DFT results

## Ru(PF3)* on O-precovered Ru(0001), 9.8 O nm⁻², 1.02 nm² surface supercell
rev-vdW-DF2 results
shortest adsorbate-surface Ru-Ru bond length: 2.40 Å
d(Ru–P) in the adsorbate: 2.21 Å
d(F–P) in the adsorbate: 1.57 Å